First-principles data

## HF/(2×2)-O/Ru(0001) with a quarter monolayer of hcp-site O, molecular adsorption, coverage 0.99 nm⁻²
RPBE results
remark: not checked against measurements
ΔE_ads (negative means binding): -0.16 eV

## Mo6SbS8 [R-3], r2SCAN structure
LAK results
Sharvin conductance per unit area through the (0001) plane: 0.242 ×10¹⁵ S/m²
Sharvin conductance per unit area through the (101̄0) plane: 0.127 ×10¹⁵ S/m²
Sharvin conductance per unit area through the (112̄0) plane: 0.125 ×10¹⁵ S/m²
Sharvin conductance per unit area through the (101̄1) plane: 0.174 ×10¹⁵ S/m²

## Mo₃Al₈ [C2/m], off-center substitutional C at the Mo site, molybdenum site, Wyckoff 2a, monoclinic angle β = 101°
r²SCAN results
remark: another form has nearly the same energy
point-defect relaxation volume from a 220-site supercell calculation: -3.2 Å³
shortest defect–Al distance: 2.02 angstrom
distance of the C defect atom from the centre of its site: 1.22 angstrom

## low-density a-InGaZnO₄ (ρ = 5.53 g/cm³), Zn atom (neighbours O at 1.89, 1.93 and 2.14 Å; H at 1.67 Å; nearest metal Zn at 2.80 Å; 1.67 Å from the defect) at an O vacancy holding one H (charge -1; as H on metal; the missing O was bonded to 1 In and 2 Zn; nearest metals Zn at 1.2 Å, In at 1.9 Å, Zn at 2.1 Å, Ga at 3.1 Å and Zn at 3.7 Å)
r²SCAN results
remark: such values missed their lab check; a learned potential made the glass; metals trap two of the electrons, and in HSE06 such forms are almost never as stable as charge +1; includes a lasting rearrangement of the glass
⁶⁷Zn quadrupole coupling constant (C_Q): 22.6 MHz
quadrupolar asymmetry parameter η_Q: 0.38

## reaction BCl₃(g) + Si₂H₆(g) → BCl₂SiH₃(g) + SiH₃Cl(g)
ωB97X-D3(BJ) results
entropy of the singlet transition state relative to the separated reactants at 298 K and 1 bar: -167.8 J/(mol K)
ZPE contribution to ΔH‡ relative to the separated reactants on the singlet surface: 8.9 kJ/mol

## gas-phase reaction HfCl3(OMe) → HfHCl3 + HCHO
PBE0-D3(BJ) results
remark: not checked against measurements; the saddle lies below the separated products
ΔH^‡(298 K), single step: 259.0 kJ/mol
entropy of activation at 298 K and 1 bar (one step): 3 J/(mol K)

## the gas-phase dissociation Zn(OAc) → Zn + OAc
PBE0-D3(BJ)//ωB97X-D3(BJ) results
remark: not checked against measurements
bond dissociation energy D_0: 1.97 eV

## AlCl₂F(ads) → AlClF(ads) + Cl(ads) on Al-terminated γ-TiAl(110)
RPBE//rev-vdW-DF2 results
activation barrier relative to the adsorbed reactant: 0.32 eV
transition-state level on the energy profile, with the gas-phase reactant as zero: -1.08 eV

## CoLaGe₃ [I4mm], geometry optimized at the r²SCAN level
PBEsol + Boltzmann transport with a constant relaxation time results
remark: the same calculation in r2SCAN missed its lab check on Hall coefficients for a constant mean free path
295 K ordinary Hall coeff. (low field, B along a, − for electrons, + for holes): 2.88 ×10⁻¹⁰ m³/C
low-field ordinary Hall coefficient R_H at 295 K for B ∥ c: 3.56 ×10⁻¹⁰ m³/C
ordinary Hall coefficient R_0 in the weak-field limit at 295 K, averaged over directions (negative for electron-like carriers): 3.10 ×10⁻¹⁰ m³/C

## [In(H₂O)₆]3+ + C₂H₇NO = [In(C₂H₇NO)(H₂O)₄]3+ + 2 H₂O (aqueous), ligand, in any protonation state: ethanolamine
r2SCAN-D4/SMD//B3LYP-D4 with no outer waters results
remark: the same calculation in ωB97M-V/SMD missed its lab check; the method's mean absolute error on like measurements is 8.8 log units
log10 of the association constant at 25 °C: 8.6

## originally adsorbate-free (101) facet of anatase TiO₂ after an uptake of 7.8 HCl per nm², 1.16 nm² surface cell
r2SCAN+rVV10 results
mean Bader charge before modification of surface Ti bonded to 1 Cl of the added atoms: 2.30 e
final-state mean Bader charge of surface titanium bonded to 1 added Cl: 2.33 e
⟨d(Ti–O)⟩ of the intact back bonds before modification for surface Ti bonded to 1 of the added Cl atoms: 1.912 angstrom
mean interatomic distance along intact Ti–O back bonds in the modified surface, for surface Ti binding 1 added Cl: 1.960 angstrom

## tetragonal (P42/nmc) Hf0.5Zr0.5O2 with Y on 6.25% of the cation sites, Ti on 3.12% of the cation sites and compensating vacancies on 1.56% of the O sites, stress-free, one quasi-random Zr15Hf14Y2TiO63 cell
PBEsol results
remark: the same calculation in r2SCAN+rVV10 missed its lab check
E − E_Pca2_1: 6.5 meV per formula unit

## monoclinic (P21/c) HfO2 with Si on 3.12% of the cation sites and uncompensated vacancies on 3.12% of the O sites, stress-free, one quasi-random Hf31SiO62 cell
LDA results
remark: not checked against measurements
pseudocubic short-axis length: 5.060 angstrom
intermediate pseudocubic lattice constant: 5.115 angstrom
longest pseudocubic lattice constant: 5.230 angstrom

## amorphous phase of In-Ga-Zn-O with 10:1:1 cation stoichiometry, O atom (bonded to 3 In and 1 Zn; 3.63 Å from the defect) at interstitial H (charge -1; as a hydroxyl; nearest metals In at 2.5 Å, In at 2.8 Å, In at 2.8 Å, Ga at 2.8 Å and Zn at 2.9 Å)
HSE06 on r2SCAN geometries results
remark: such values missed their lab check; a learned potential made the glass; it may ionize in a larger cell; metals trap two of the electrons, and in HSE06 such forms are almost never as stable as charge +1; includes a lasting rearrangement of the glass
NQCC C_Q for ¹⁷O: 2.35 MHz

## α-phase Al₂O₃(0001) surface after hydroxylation, with an areal density of bridging OH of 15.3 nm⁻², reaction O-AlMe(OiPr)* → O-AlMe(OH)* + MeCH=CH2 (alkene elimination; following O-H* + AlMe2(OiPr) → O-AlMe(OiPr)* + CH4; the grafted Al is bonded to one O and one OH of the surface), 1.37 nm² surface cell
transition-state theory on rev-vdW-DF2//r2SCAN+rVV10 results
remark: not checked against measurements
log10 of the rate constant in s⁻¹ at 100 °C: -13.7
log10 of the rate constant in s⁻¹ at 200 °C: -8.1
log10 of the rate constant in s⁻¹ at 300 °C: -4.5
log10 of the rate constant in s⁻¹ at 400 °C: -1.9

## Si(100)-(2×1):H with one H on each dimer atom, etch step (*Si)Si(OH)3 + H2O2(g) → *Si(OH) + Si(OH)4(g) (H2O2 breaking the last Si-Si back bond; once the site has reacted with 2 H2O), 1.18 nm² surface cell
r2SCAN+rVV10 results
remark: not checked against measurements
initial-state adsorption energy E_ads (negative values indicate binding): -0.52 eV
ΔE_rxn (separated reactants → separated products): -5.16 eV
reaction energy with products still adsorbed, relative to the separated reactants: -5.81 eV
product desorption energy: 0.66 eV

## gallium mononitride [P6₃mc], Ca substituting for Ga at the I1 intrinsic stacking fault on (0001), charge state -1
PBEsol on r2SCAN geometries results
remark: not checked against measurements
dopant segregation energy at the site closest to the fault plane, taken from the side of the polar fault with the lower dopant energy, negative values meaning segregation is favored: 0.080 eV
dopant segregation energy at the most favorable site near the fault, taken from the side of the polar fault with the lower dopant energy, negative values meaning segregation is favored: 0.004 eV

## gaseous IrO(OH), name: hydroxooxoiridium
CCSD(T)//ωB97X-D3(BJ) results
remark: not checked against measurements
vertical ionisation energy (VIE): 9.72 eV
adiabatic IP: 9.75 eV
vertical electron affinity: 1.16 eV
adiabatic electron affinity (EA_a): 1.88 eV
negative-ion vertical detachment energy: 2.18 eV

## the gas-phase reaction BEtCl2 → BCl2 + Et
PBE0-D3(BJ) results
reactant B-C distance to the leaving group: 1.556 angstrom
total WMBO to the leaving ligand: 1.02
relaxed bond force constant k_relaxed for the bond that dissociates: 384 N/m
sum of Bader atomic charges over the leaving ligand in the reactant: -0.60 e
D_e (frozen fragment geometries): 475 kJ/mol

## the gas-phase oxidative addition RhCl(CO) + CH3CH2I → Rh(C2H5)ClI(CO)
transition-state theory with Eckart tunneling on ωB97M-V//ωB97X-D3(BJ) results
remark: this method missed its lab check on rates; needs a change of spin, so may be far slower; overstated, as the saddle lies below the reactants; may be far slower at low pressure; backside and radical paths weren't searched
log10 of the HPL rate coefficient (cm³ molecule⁻¹ s⁻¹) on the singlet PES at 100 °C: -12.7
log10 of the HPL rate coefficient (cm³ molecule⁻¹ s⁻¹) on the singlet PES at 200 °C: -13.2
log10 of the HPL rate coefficient (cm³ molecule⁻¹ s⁻¹) on the singlet PES at 300 °C: -13.4
log10 of the HPL rate coefficient (cm³ molecule⁻¹ s⁻¹) on the singlet PES at 400 °C: -13.6

## antipolar orthorhombic (Pbca) ZrO₂ co-doped with 12.5 cat.% Y and 12.5 cat.% Ta, no applied stress, one SQS realization with cell contents Zr₂₄Y₄Ta₄O₆₄
HSE06 on r2SCAN+rVV10 geometries results
remark: not checked against measurements
E_HOMO − E_HOMO(polar Pca2_1 phase), anion-aligned: -0.06 eV
E_CBM − E_CBM(polar Pca21 phase), aligned at the anions: -0.18 eV

## TiN(111) surface with a full O monolayer at bulk-continuation N sites, one in three O present as O-H, Mo(CO)6 adsorbed, 0.93 nm² supercell
r2SCAN+rVV10 results
remark: not checked against measurements
molecular ΔE_ads (negative for binding): -0.53 eV

## the reaction O3* → O2* + O* on Ir(111) precovered with 9.7 O per nm², 1.03 nm² cell
harmonic transition-state theory on optB88-vdW//rev-vdW-DF2 results
remark: the same calculation in rev-vdW-DF2 missed its lab check on clean surfaces' barriers; the layer rearranges into a higher form than its reference, and a lower one may exist; the search may have missed a lower arrangement of the layer; the barrier may be too low, as DFT didn't follow the whole path
log10 of the reverse rate constant in s⁻¹ at 300 °C, per site at unit coverages: 4.9
log₁₀ of the reaction probability per gas-surface collision at 300 °C, without blocking by the layer: 0.0

## isolated neutral Ba–Pb diatomic system, lowest electronic state found, unrestricted calculation
scalar-relativistic r2SCAN results
net unpaired electron count at an internuclear distance of 0.4 Å: 0.00
net unpaired electron count at an internuclear distance of 0.45 Å: 0.00
net unpaired electron count at an internuclear distance of 0.5 Å: 0.00
net unpaired electron count at an internuclear distance of 0.6 Å: 0.00
net unpaired electron count at an internuclear distance of 0.9 Å: 4
net unpaired electron count at an internuclear distance of 1 Å: 0.00